Calculated properties

At the PBE+D3(BJ) level, TlGaSSe [P-6m2] shows a ρ<sub>calc</sub> of 6.151 g/cm3, an average nearest-neighbor distance ⟨d<sub>NN</sub>⟩ of 2.535 Å, an a of 3.884 Å, a lattice constant c of 15.92 Å and an average nearest-neighbor distance at the 4-coordinate Tl site of 2.655 Å.
At the GGA-PBE level, Hf2ZrNbO8 [P-42m] shows a ρ<sub>calc</sub> of 8.271 g/cm3, an average nearest-neighbor distance ⟨d<sub>NN</sub>⟩ of 2.044 Å, an a of 5.089 Å, a lattice constant c of 5.186 Å and an average nearest-neighbor distance at the 4-coordinate Nb site of 1.986 Å.
At the GGA-PBE level, In<sub>3</sub>BP<sub>4</sub> [Pm, monoclinic] shows a ρ<sub>calc</sub> of 4.489 g/cm3, an average nearest-neighbor distance ⟨d<sub>NN</sub>⟩ of 2.283 Å, an a of 6.519 Å, a b of 3.926 Å, a lattice constant c of 6.926 Å and an angle β between the conventional lattice vectors a and c of 90.14 deg.
At the r2SCAN meta-GGA level, cubic perovskite CsCdF3 [Pm-3m] (+2% biaxial strain in the (001) plane) shows a ρ<sub>calc</sub> of 5.409 g/cm3, an average nearest-neighbor distance ⟨d<sub>NN</sub>⟩ of 2.438 Å, a minimum first-shell distance around Cd of 2.215 Å, a longest Cd–neighbour distance in the first coordination sphere of 2.289 Å and an ε<sub>⊥</sub> (normal to the (001) plane) of -1.281 %. Experimentally, unstrained CsCdF3 (perovskite (cubic), Pm-3m) has a density of 5.639 g/cm³ (298 K, X-ray).
According to DFT-LDA, cubic perovskite rubidium trifluoromanganate (+2% [110] uniaxial strain) has a ρ<sub>calc</sub> of 4.646 g/cm3, an average nearest-neighbor distance ⟨d<sub>NN</sub>⟩ of 2.229 Å, a minimum first-shell distance around Rb of 2.891 Å, a longest Rb–neighbour distance in the first coordination sphere of 2.972 Å and an average transverse strain of -0.591 %. As measured, unstrained RbMnF3 (cubic perovskite, Pm-3m) has a density of 4.317 g/cm³ (300 K, X-ray density).
According to GGA-PBE, LaLuTa<sub>2</sub>O<sub>8</sub> [C2, monoclinic] has a ρ<sub>calc</sub> of 8.549 g/cm3, an average nearest-neighbor distance ⟨d<sub>NN</sub>⟩ of 1.984 Å, an a of 7.103 Å, a b of 11.21 Å, a lattice constant c of 5.124 Å and an angle β between the conventional lattice vectors a and c of 130.1 deg.
According to PBE+D3(BJ), TiNbS3Se [P3m1] has a ρ<sub>calc</sub> of 4.577 g/cm3, an average nearest-neighbor distance ⟨d<sub>NN</sub>⟩ of 2.456 Å, an a of 3.363 Å, a lattice constant c of 11.70 Å and an average nearest-neighbor distance at the 6-coordinate Nb site of 2.474 Å.
According to GGA-PBE, rutile germanium(IV) oxide has a ρ<sub>calc</sub> of 5.938 g/cm3, an average nearest-neighbor distance ⟨d<sub>NN</sub>⟩ of 1.901 Å, an a of 4.486 Å, a lattice constant c of 2.908 Å and an average nearest-neighbor distance at the 6-coordinate Ge site of 1.916 Å. As measured, it has a density of 6.239 g/cm³ (tetragonal, 298 K) and a = 4.39, c = 2.86 Å (rutile).
According to r2SCAN meta-GGA, In3GaN4 [Cm] (Cm order with 46% unlike pairs) has a ρ<sub>calc</sub> of 6.733 g/cm3, an average nearest-neighbor distance ⟨d<sub>NN</sub>⟩ of 2.043 Å, an a of 11.20 Å, a b of 6.916 Å, a lattice constant c of 8.191 Å and an angle β between the conventional lattice vectors a and c of 133.0 deg.
According to GGA-PBE, CuZnInSb2 [Pmmm] has a ρ<sub>calc</sub> of 6.840 g/cm3, an average nearest-neighbor distance ⟨d<sub>NN</sub>⟩ of 2.765 Å and an a of 3.138 Å.
According to PBE+D3(BJ), cadmium(II) selenide [P6<sub>3</sub>/mmc, hexagonal] has a ρ<sub>calc</sub> of 6.937 g/cm3, an average nearest-neighbor distance ⟨d<sub>NN</sub>⟩ of 2.840 Å, an a of 3.996 Å, a lattice constant c of 6.625 Å and a shortest distance between cadmium and a neighbouring atom of 2.840 Å. As measured, CdSe (cadmoselite, wurtzite type, P63mc) has a density of 5.66 g/cm³ (X-ray density).
At the PBE+D3(BJ) level, ZrSSe [P3m1, trigonal] shows a ρ<sub>calc</sub> of 4.848 g/cm3, an average nearest-neighbor distance ⟨d<sub>NN</sub>⟩ of 2.598 Å, an a of 3.687 Å, a lattice constant c of 5.884 Å and an average nearest-neighbor distance at the 6-coordinate Zr site of 2.622 Å.
At the GGA-PBEsol level, TaMo<sub>3</sub>N<sub>4</sub> [C2/m, monoclinic] shows a ρ<sub>calc</sub> of 10.88 g/cm3, an average nearest-neighbor distance ⟨d<sub>NN</sub>⟩ of 2.165 Å, an a of 12.38 Å, a b of 2.865 Å, a lattice constant c of 4.919 Å and an angle β between the conventional lattice vectors a and c of 113.3 deg.
At the r2SCAN meta-GGA level, Li<sub>2</sub>ScYS<sub>4</sub> [C2/m, monoclinic] shows a ρ<sub>calc</sub> of 2.997 g/cm3, an average nearest-neighbor distance ⟨d<sub>NN</sub>⟩ of 2.611 Å, an a of 12.40 Å, a b of 3.796 Å, a lattice constant c of 6.598 Å and an angle β between the conventional lattice vectors a and c of 99.99 deg.
According to GGA-PBE, Ga<sub>2</sub>AlAs<sub>3</sub> [C222, orthorhombic] has a ρ<sub>calc</sub> of 4.571 g/cm3, an average nearest-neighbor distance ⟨d<sub>NN</sub>⟩ of 2.484 Å, an a of 5.744 Å, a b of 17.23 Å and a lattice constant c of 5.743 Å.
At the GGA-PBEsol level, InGaCdO4 [R3m] shows a ρ<sub>calc</sub> of 6.736 g/cm3, an average nearest-neighbor distance ⟨d<sub>NN</sub>⟩ of 2.037 Å, an a of 3.375 Å, a lattice constant c of 27.07 Å and an average nearest-neighbor distance at the 4-coordinate Cd site of 2.155 Å.
According to GGA-PBEsol, ZrSiC<sub>2</sub> [P3m1, trigonal] has a ρ<sub>calc</sub> of 4.519 g/cm3, an average nearest-neighbor distance ⟨d<sub>NN</sub>⟩ of 1.984 Å, an a of 3.309 Å, a lattice constant c of 22.22 Å and an average nearest-neighbor distance at the 4-coordinate Zr site of 2.134 Å.
According to rVV10, ReMoO<sub>6</sub> [P2<sub>1</sub>/m, monoclinic] has a ρ<sub>calc</sub> of 6.236 g/cm3, an average nearest-neighbor distance ⟨d<sub>NN</sub>⟩ of 1.811 Å, an a of 3.794 Å, a b of 3.770 Å, a lattice constant c of 14.08 Å and an angle β between the conventional lattice vectors a and c of 90.24 deg.
According to GGA-PBE, zinc-blende ZnS ((001) biaxial strain, ε = +1.5%) has a ρ<sub>calc</sub> of 3.984 g/cm3, an average nearest-neighbor distance ⟨d<sub>NN</sub>⟩ of 2.363 Å, a minimum first-shell distance around S of 2.363 Å, a longest S–neighbour distance in the first coordination sphere of 2.363 Å and an ε<sub>⊥</sub> (normal to the (001) plane) of -1.771 %. In the lab, unstrained ZnS (sphalerite, F-43m) shows a density of 4.1 g/cm³.
According to GGA-PBEsol, CSi<sub>3</sub> [P3m1, trigonal] has a ρ<sub>calc</sub> of 2.761 g/cm3, an average nearest-neighbor distance ⟨d<sub>NN</sub>⟩ of 2.019 Å, an a of 3.365 Å, a lattice constant c of 5.906 Å and an average nearest-neighbor distance at the 4-coordinate C site of 1.989 Å.
At the PBE+D3(BJ) level, ordered AlSe<sub>0.5</sub>S<sub>0.5</sub> [P3m1, trigonal] shows a ρ<sub>calc</sub> of 2.992 g/cm3, an average nearest-neighbor distance ⟨d<sub>NN</sub>⟩ of 2.382 Å, an a of 3.637 Å, a lattice constant c of 31.97 Å and an average nearest-neighbor distance at the 4-coordinate Al site of 2.428 Å.
According to GGA-PBEsol, CuSbOSe [R3m, rhombohedral] has a ρ<sub>calc</sub> of 6.439 g/cm3, an average nearest-neighbor distance ⟨d<sub>NN</sub>⟩ of 2.253 Å, an a of 3.944 Å, a lattice constant c of 16.10 Å and an average nearest-neighbor distance at the 6-coordinate Cu site of 2.596 Å.
At the GGA-PBE level, BaAl<sub>2</sub>PbO<sub>6</sub> [R32, rhombohedral] shows a ρ<sub>calc</sub> of 7.019 g/cm3, an average nearest-neighbor distance ⟨d<sub>NN</sub>⟩ of 2.045 Å, an a of 5.463 Å and a lattice constant c of 13.58 Å.
At the GGA-PBE level, TlGaSeTe [Amm2, orthorhombic] shows a ρ<sub>calc</sub> of 6.624 g/cm3, an average nearest-neighbor distance ⟨d<sub>NN</sub>⟩ of 2.734 Å, an a of 6.716 Å, a b of 11.99 Å and a lattice constant c of 11.97 Å.